Calculated properties

[r2SCAN+rVV10] RhAsSe (P213): formation energy = -0.68 eV per atom
[r2SCAN meta-GGA] MgHfNb6O11 (P21/m), (201) surface: surface energy = 1.42 J/m²
[r2SCAN+rVV10] CdPt4S5 (I-4m2): magnetic moment = 0.00 μB per atom
[r2SCAN meta-GGA] CdIn15O24 (P2/c) (remark: the magnetic order is undecided): largest atomic moment = 0.22 μB, magnetisation = 0.02 T, lead of parallel spins over the best other order = 0.0 meV per magnetic atom
[r2SCAN meta-GGA] PtCd (Pmma): formation energy = -0.37 eV per atom
[r2SCAN+rVV10] Cu2Zn2Ge3I12 (P-1): shear modulus = 9 GPa, Young's modulus = 24 GPa
[r2SCAN+rVV10] GaSn2Bi (I-42d): density = 6.42 g/cm³, energy above competing phases = 50 meV/atom, cohesive energy = 3.05 eV/atom, states at Fermi level = 0.09 per eV per atom
[r2SCAN+rVV10] Ca7Cd4As4Te5 (R-3m): density = 4.98 g/cm³, energy above competing phases = 2 meV/atom, cohesive energy = 3.61 eV/atom
[r2SCAN meta-GGA] Mn2Fe3 (11-3) surface (C2/c): work function = 4.01 eV
[HSE06 hybrid DFT] Cu2MgSiSe4 (Pmn21): calculated least direct gap = 2.15 eV, calculated band gap with spin-orbit coupling = 2.11 eV
[r2SCAN meta-GGA] Ni4Ge3Si (103) surface (P21/m), no spin: work function = 4.76 eV
[r2SCAN+U] Sr3V5O12 (Ia-3d): density = 4.57 g/cm³, energy above competing phases = 32 meV/atom